{"formula": "hexagonal LaCsS2", "sg": "P63/mmc", "xc": "hybrid DFT (HSE06)", "calculated minimum direct band gap [eV]": 3.61}
{"formula": "orthorhombic Pd2MnF6", "sg": "Aea2", "xc": "r2SCAN+U", "energy above the convex hull of competing phases [meV per atom]": 24}
{"formula": "cubic FeKSiO4", "sg": "F-43m", "xc": "r2SCAN+U+rVV10", "volume per atom [Å3/atom]": 18.1}
{"formula": "CaMn2P2", "sg": "P-3m1", "xc": "DFT (r2SCAN)", "ρ_calc [g/cc]": 3.61, "energy above the convex hull of competing phases [meV per atom]": -143, "E_coh [eV per atom]": 4.05}